Computed values

- TiZr2Ru4Ge2Si2 (Immm, No. 71): hybrid DFT (HSE06) energy of formation -0.80 eV/atom
- Hg3Zn4Te7 (R3m): GW (G0W0 from r2SCAN) calculated smallest direct gap 0.788 eV
- ScFeBC (P4/nmm, No. 129): LDA+SOC density of states within about 0.2 eV of the Fermi level 0.447 states/eV per atom, largest spin moment on one atom 1.602 μB, largest orbital moment on one atom, in size 0.046 μB
- PbHOBr (P63mc, No. 186): optB88-vdW bulk modulus 40 GPa